1. bare Mo(110) versus amorphous SiO2 with 4.1 OH per nm², initial uptake of MoCl5 after the inhibitor pinacolborane (100 Pa; a full layer wherever it stays), precursor at 10 Pa: transition-state theory on r2SCAN+rVV10 (no better than guessing on published processes) (remark: this method missed its lab check on sticking probabilities; first steps on ideal surfaces, not a film's selectivity; one patch of a glass that a learned potential made; the limits are for a further step that takes 1 s or no time; the slab has a lower form; this approach missed its lab check on selectivity; uptake on Mo(110) is rough; uptake on SiO2 is rough) lower limit of log10 of the uptake rate on Mo(110) over that on SiO2 (400 °C) -0.2, upper limit of log10 of the uptake rate on Mo(110) over that on SiO2 (400 °C) 1.8